Calculated properties

At the rMS-RPBEl level, molybdenum on the chromium site in CrW₄Ta₃ (#123) (1 out of 4) shows a density of states within about 0.4 eV of the Fermi level of 0.549 states/eV per atom.

According to DFT-HSE06, Ta₂Zr₃Ge₃ (#193) has a density of states within about 0.4 eV of the Fermi level of 0.447 states/eV per atom.

According to DFT-r2SCAN, a neutral copper antisite on the magnesium site in CuPt₅Mg₂ (#139) (32 atoms/cell) has a mean outward shift of the defect site's first shell of neighbours of -0.031 Å and a largest shift of a host atom of 0.053 Å.

According to DFT-r2SCAN, tellurium on the phosphorus site (4-fold site) in MgP₄ (#2) (1 out of 24) has a lattice constant a of 5.119 Å, a lattice constant b of 5.214 Å, a lattice constant c of 7.601 Å, a mean distance from the doped site to its 2 nearest neighbours of 2.554 Å and a change in volume per atom of 1.709 %.

At the DFT-PBEsol level, K substituting for Ba in BaV3O8 (P21/m) (1 in 4) shows a substitution energy of 2.75 eV.

At the DFT-HSE06 level, CuAg₃La₄ (#123) shows a calculated band gap of 0.00 eV.

According to vdW-DF2, a (010)-oriented surface of Mo₂N₃ (#8) (12.8 Å thick layer) (remark: doubtful: it includes the strain energy of another functional's geometry) has a surface energy of 2.06 J/m2.

At the DFT-PBEsol level, a neutral Se vacancy (4-fold site) in a sheet of ScSe2 (36-atom cell) shows an electron affinity of 4.42 eV.

At the DFT (LDA) level, a (100)-oriented surface of ordered Mg₀.₄Cd₀.₆Te (#44) (9.2 Å thick layer) (remark: doubtful: it includes the strain energy of another functional's geometry) shows a surface energy of 0.37 J/m2.

According to MS1, a (112̄0)-oriented surface of Be₂LiNaP₂ (#164) (5.5 Å thick layer) has a surface energy of 0.97 J/m2.

At the DFT-PBEsol level, Ga₂Ba₃GeSi (#15) shows a density of states within about 0.4 eV of the Fermi level of 0.489 states/eV per atom.

According to HSE12s, iron on the tantalum site (14-fold site) in Ta₂Se (#129) (1 out of 16) has a net spin moment of the cell of 4.074 μB and a largest spin moment on one atom of 3.486 μB.